At the harmonic transition-state theory on optB88-vdW//rev-vdW-DF2 level, the reaction CH3CH* → CH3* + CH* on W(110) (remark: the same calculation in rev-vdW-DF2 missed its lab check on barriers) shows a base-10 logarithm of the forward reaction rate constant in s⁻¹ at 200 °C of 4.7, a base-10 logarithm of the forward reaction rate constant in s⁻¹ at 300 °C of 6.3, a base-10 logarithm of the forward reaction rate constant in s⁻¹ at 400 °C of 7.4 and a 300 °C reverse rate constant per site at unit coverages, log10(k/s⁻¹) of -3.2.
According to harmonic transition-state theory on optB88-vdW//rev-vdW-DF2, the reaction Ru(tmm)(CO)3* → Ru(CO)3* + tmm* on Ru(0001) precovered with 10.1 O per nm² (1.59 nm² cell, tmm: trimethylenemethane) (remark: the same calculation in rev-vdW-DF2 missed its lab check on clean surfaces' barriers; the barrier may be far too high, as the path may not begin at the reactant's lowest pose; DFT didn't follow the whole path; may be too fast, as any rise to the separated fragments isn't counted) has a base-10 logarithm of the forward reaction rate constant in s⁻¹ at 200 °C of -3.6, a base-10 logarithm of the forward reaction rate constant in s⁻¹ at 300 °C of -0.6, a base-10 logarithm of the forward reaction rate constant in s⁻¹ at 400 °C of 1.5 and a log10 of the reactive uptake coefficient at 300 °C, excluding site blocking by the layer of -7.5.
At the harmonic transition-state theory on RPBE//rev-vdW-DF2 level, *Al(N(CH3)2)2Cl → *Al(N(CH3)2)2 + *Cl on RhAl(110) (Al/Rh termination) shows a base-10 logarithm of the forward reaction rate constant in s⁻¹ at 200 °C of 9.9, a base-10 logarithm of the forward reaction rate constant in s⁻¹ at 300 °C of 10.6, a base-10 logarithm of the forward reaction rate constant in s⁻¹ at 400 °C of 11.1, a 300 °C reverse rate constant per site at unit coverages, log10(k/s⁻¹) of 11.9 and a log10 of the reactive sticking coefficient at 300 °C of -0.3.
According to harmonic transition-state theory on r2SCAN+rVV10//rev-vdW-DF2, the reaction TiCpCl3* + AlCl2* → TiCpCl2* + AlCl3* on Al-terminated Al3Ti(110) (remark: the same calculation in rev-vdW-DF2 missed its lab check on barriers; may include the slab's own magnetism; the path may rise further; only an estimate, as no saddle converged) has a base-10 logarithm of the per-site forward rate constant in s⁻¹ at 200 °C and unit coverages of 11.2, a base-10 logarithm of the per-site forward rate constant in s⁻¹ at 300 °C and unit coverages of 11.4, a base-10 logarithm of the per-site forward rate constant in s⁻¹ at 400 °C and unit coverages of 11.5 and a 300 °C reverse rate constant per site at unit coverages, log10(k/s⁻¹) of 3.1.
According to harmonic transition-state theory on r2SCAN+rVV10//rev-vdW-DF2, the formation of surface-bound Al(N(CH3)2)Cl and N(CH3)2 species from adsorbed Al(N(CH3)2)2Cl on the (110) face of IrAl terminated by aluminum and iridium (remark: the same calculation in rev-vdW-DF2 missed its lab check on barriers) has a base-10 logarithm of the forward reaction rate constant in s⁻¹ at 200 °C of 4.7, a base-10 logarithm of the forward reaction rate constant in s⁻¹ at 300 °C of 6.3, a base-10 logarithm of the forward reaction rate constant in s⁻¹ at 400 °C of 7.3, a 300 °C reverse rate constant per site at unit coverages, log10(k/s⁻¹) of 5.3 and a log10 of the reactive sticking coefficient at 300 °C of 0.0.
At the harmonic transition-state theory on r2SCAN+rVV10//rev-vdW-DF2 level, the elementary step cyclo[CCHCH(O)CHCH]* → cyclo[CCCH(O)CHCH]* + H* on the Mo(321) surface (remark: the same calculation in rev-vdW-DF2 missed its lab check on barriers) shows a base-10 logarithm of the forward reaction rate constant in s⁻¹ at 200 °C of 11.3, a base-10 logarithm of the forward reaction rate constant in s⁻¹ at 300 °C of 11.7, a base-10 logarithm of the forward reaction rate constant in s⁻¹ at 400 °C of 12.0 and a 300 °C reverse rate constant per site at unit coverages, log10(k/s⁻¹) of 2.4.
At the harmonic transition-state theory on r2SCAN+rVV10//rev-vdW-DF2 level, the reaction Al(hfac)(CH3)2* → Al(hfac)(CH3)* + CH3* on Cu(111) (hfac: hexafluoroacetylacetonate) (remark: the same calculation in rev-vdW-DF2 missed its lab check on barriers) shows a base-10 logarithm of the forward reaction rate constant in s⁻¹ at 200 °C of 9.6, a base-10 logarithm of the forward reaction rate constant in s⁻¹ at 300 °C of 9.7, a base-10 logarithm of the forward reaction rate constant in s⁻¹ at 400 °C of 9.9, a 300 °C reverse rate constant per site at unit coverages, log10(k/s⁻¹) of 6.6 and a log10 of the reactive sticking coefficient at 300 °C of -0.9.
According to harmonic transition-state theory on r2SCAN+rVV10//rev-vdW-DF2, the reaction C2H5* → CH3* + CH2* on Si-terminated TiSi(210) (axes b < c < a) (remark: the same calculation in rev-vdW-DF2 missed its lab check on barriers) has a base-10 logarithm of the forward reaction rate constant in s⁻¹ at 200 °C of -2.0, a base-10 logarithm of the forward reaction rate constant in s⁻¹ at 300 °C of 0.6, a base-10 logarithm of the forward reaction rate constant in s⁻¹ at 400 °C of 2.5 and a 300 °C reverse rate constant per site at unit coverages, log10(k/s⁻¹) of -0.2.
At the harmonic transition-state theory on RPBE//rev-vdW-DF2 level, *BCl2 → *BCl + *Cl over Rh(211) shows a base-10 logarithm of the forward reaction rate constant in s⁻¹ at 200 °C of 12.7, a base-10 logarithm of the forward reaction rate constant in s⁻¹ at 300 °C of 12.7, a base-10 logarithm of the forward reaction rate constant in s⁻¹ at 400 °C of 12.7 and a 300 °C reverse rate constant per site at unit coverages, log10(k/s⁻¹) of 0.3.
At the harmonic transition-state theory on rev-vdW-DF2 level, CH3NH2(ads) → CH3NH(ads) + H(ads) on hexagonal MoSi2(10-11) (Si termination) (remark: this method missed its lab check on barriers) shows a base-10 logarithm of the forward reaction rate constant in s⁻¹ at 200 °C of 5.1, a base-10 logarithm of the forward reaction rate constant in s⁻¹ at 300 °C of 6.5, a base-10 logarithm of the forward reaction rate constant in s⁻¹ at 400 °C of 7.5, a 300 °C reverse rate constant per site at unit coverages, log10(k/s⁻¹) of 1.1 and a log10 of the reactive sticking coefficient at 300 °C of -0.3.
At the harmonic transition-state theory on optB88-vdW//rev-vdW-DF2 level, the reaction Ta(N(CH3)2)3N* → Ta(N(CH3)2)2N* + N(CH3)2* on N-terminated ε-TaN(10-11) (remark: the same calculation in rev-vdW-DF2 missed its lab check on barriers) shows a base-10 logarithm of the forward reaction rate constant in s⁻¹ at 200 °C of 8.7, a base-10 logarithm of the forward reaction rate constant in s⁻¹ at 300 °C of 9.2, a base-10 logarithm of the forward reaction rate constant in s⁻¹ at 400 °C of 9.6 and a 300 °C reverse rate constant per site at unit coverages, log10(k/s⁻¹) of 0.5.
At the harmonic transition-state theory on r2SCAN+rVV10//rev-vdW-DF2 level, Ir(acac)2(ad) + H(ad) → Ir(acac)(ad) + acacH(ad) on the (111) face of iridium (Hacac: acetylacetone (enol), acac: acetylacetonate) (remark: the same calculation in rev-vdW-DF2 missed its lab check on barriers; the saddle is only one stage's, and another may be higher; the barrier may be too low, as DFT didn't follow the whole path; DFT didn't follow the whole path) shows a base-10 logarithm of the per-site forward rate constant in s⁻¹ at 200 °C and unit coverages of 0.8, a base-10 logarithm of the per-site forward rate constant in s⁻¹ at 300 °C and unit coverages of 2.9, a base-10 logarithm of the per-site forward rate constant in s⁻¹ at 400 °C and unit coverages of 4.4 and a 300 °C reverse rate constant per site at unit coverages, log10(k/s⁻¹) of 3.1.